Compound & Space group & Case & Method & Remark & Result \\
\hline
O loss from MoO$_{2}$Cl* to give MoOCl* and O* on the Si-terminated (10$\bar{1}$1) facet of hexagonal-phase MoSi$_{2}$ & - & - & harmonic transition-state theory on RPBE//rev-vdW-DF2 & only an estimate, as no saddle converged & log10 k$_{fwd}$ (s⁻¹) at 200 °C 5.5; log10 k$_{fwd}$ (s⁻¹) at 300 °C 6.7; log10 k$_{fwd}$ (s⁻¹) at 400 °C 7.6; 300 °C reverse rate constant per site at unit coverages, log10(k/s⁻¹) 7.9 \\
the reaction Ir(CH2CHCH2)(CO)2* → Ir(CH2CHCH2)(CO)* + CO* on Si-terminated IrSi(011) (axes b < a < c) & - & - & optB88-vdW//rev-vdW-DF2 & this method puts whole depositions too far uphill & surface reaction energy ΔE, each adsorbate in its own cell -0.25 eV \\
homoepitaxial Al adatom on fcc Al(331) & - & bulk-truncated surface & r²SCAN & not checked against measurements & formation energy relative to the bulk 0.30 eV \\
amorphous ternary oxide containing indium and zinc in a mole ratio of 1 to 1 & - & In atom (neighbours O at 2.10, 2.12, 2.13, 2.31 and 2.41 Å; H at 1.82 Å; nearest metal Zn at 3.11 Å; 1.82 Å from the defect) at interstitial H (charge -1; as H on metal; nearest metals In at 1.8 Å, In at 2.0 Å, In at 2.9 Å, In at 2.9 Å and In at 3.0 Å) & r²SCAN & not checked against measurements; a learned potential made the glass; usually not the lowest form at this charge; without the cell's charged background, about 0.2 eV higher per unit of positive charge; with the core hole its sign may differ & In 1s BE shift (initial state only) vs. mean In BE of the defect-free film -0.29 eV; initial-state indium 1s core-electron binding energy minus that of the same atom without the defect -0.41 eV \\
gaseous La(CF3)2 & - & name: bis(trifluoromethyl)lanthanum & binary-encounter-Bethe (BEB) theory on Hartree-Fock orbitals with an ωB97M-V threshold & not checked against measurements; Hartree-Fock's electronic state may differ from DFT's & total electron-impact ionization cross section at 8 eV 0.732 Å²; total electron-impact ionization cross section at 10 eV 1.34 Å²; total electron-impact ionization cross section at 12 eV 1.80 Å²; total electron-impact ionization cross section at 15 eV 2.61 Å²; total electron-impact ionization cross section at 20 eV 3.97 Å²; total electron-impact ionization cross section at 30 eV 7.36 Å² \\
trigonal Al$_{3}$Ni$_{2}$ & P$\bar{3}$m1 & Al–vacancy pair on the Ni sublattice & r²SCAN & not checked against measurements; a lower path may exist & pressure derivative of the migration enthalpy, ∂H$_{m}$/∂p, for hops along c 6.0 Å3; Vineyard attempt frequency along c 6.5 THz; magnitude of the imaginary frequency at the saddle point along c 1.8 THz \\
gas-phase reaction MoCl4(NH2) → MoCl4 + NH2 & - & - & PBE0-D3(BJ) & - & R(Mo-N_LG) in the reactant, LG = leaving group 1.869 Å; total Wiberg-Mayer bond order to the dissociating ligand 1.25; compliance-based force constant of the bond that breaks 451 N/m; sum of Bader atomic charges over the leaving ligand in the reactant -0.25 e; electronic dissociation energy to frozen fragments 358 kJ mol⁻¹ \\
the aqueous cleavage of the Si-N bond of Si(NHSiH3)2(OH)-NHSiH3 (a cluster model of silicon nitride) by water (helped by H2SO4) & - & 3 further explicit waters, etchant at 1 mol/L, its parts already together, an alternative to the lowest path found, associative path & ωB97M-V/SMD//B3LYP-D4 & this method missed its lab check; ωB97M-V's Si-N barriers are far below those from measured etch rates & largest free energy barrier at 25 °C measured from the reactants or any preceding minimum 32.3 kJ mol⁻¹ \\
one H substituting for O in amorphous In-Ga-Zn oxide (In:Ga:Zn = 3:1:1) & - & H bound to a pair of Zn atoms at distances of 1.76 and 1.79 Å, q = +1, no O closer to H than the one at 2.83 Å & r²SCAN & a learned potential made the glass; this method's wavenumbers just missed their lab check & maximum harmonic vibrational wavenumber of H 1316 cm^-1; q$_{Bader}$(H) -0.48 e \\
α-Al$_{2}$O$_{3}$ & R$\bar{3}$c & hydrogen interstitial (H$_{\mathrm{i}}$), charge +1, C1 symmetry, local vibrational mode: the 2nd highest of 3, a bend or wag of H across its bond to O & r²SCAN & - & ω$_{harm}$ 1295 cm^-1; harmonic wavenumber with deuterium substituted for the hydrogen atom of the defect 949 cm^-1 \\
non-crystalline InGaZnO$_{4}$ formed by cooling at 270 kelvin per picosecond & - & O atom (bonded to 2 Ga and 1 Zn at 1.89 to 2.02 Å), quenched sample no. 8, free of defects & HSE06 on r2SCAN geometries & such values missed their lab check; a learned potential made the glass & C_Q(¹⁷O) 5.09 MHz \\
vacancy–substitutional complex V_Se–Nb_Mo in a freestanding 2H-MoSe$_{2}$ sheet & - & - & r2SCAN+rVV10 & not checked against measurements & binding energy of the complex for neutral pair from neutral constituents (isolated defects minus complex) 0.14 eV \\
a-SiOₓ with x = 1.5 and one extra La atom & - & charge q = +1, average of all cells & r²SCAN & not checked against measurements; the glass is a bond-switching model; may be too low, as a lower state was found & migration barrier over 10 Å from the lowest-energy site 1.96 eV \\
β-Si$_{3}$N$_{4}$(0001) surface with 6.0 NH$_{2}$ groups and 6.0 NH groups per nm² & - & etch step (*N)2SiF2 + HF(g) + iPrOH(g) → (*N)SiF3 + *NH + CH3(CH(CH3)(OH))(g) (HF breaking the Si-N back bond, with iPrOH as the proton's relay; once the site has reacted with 1 HF; the site also has a dative bond to *NH2), 1.50 nm² surface cell & rev-vdW-DF2//r2SCAN+rVV10 & r2SCAN+rVV10 missed its lab check on barriers; a lower path may exist & relative TS energy (separated reactants = 0) -0.19 eV; reverse barrier height measured from the adsorbed product state 0.84 eV \\
La_Si in the Ru(0001)/a-SiO$_{2}$/Ru(0001) stack with 1.1 excess O per nm² & - & interface #1, 8.6 Å from the electrode's outermost atomic layer, in amorphous SiO$_{2}$, CN = 4 (O), 10.5×10¹³/cm² & LAK & one site in one model; a lone defect's would differ; not checked against measurements & formation energy at the electrode's Fermi level (against double hcp La and Si) 0.05 eV \\
cubic Ga$_{12}$PtY$_{4}$ & Im$\bar{3}$m & at the r2SCAN equilibrium geometry & PBEsol + Boltzmann transport with a constant mean free path & the same calculation in r2SCAN missed its lab check & 1/(e·abs(mean R$_{H}$)) at 295 K 1.26 ×10²² cm⁻³; μ$_{H}$/λ at 295 K (mean free path λ in nm) 1.86 cm²/(V s) \\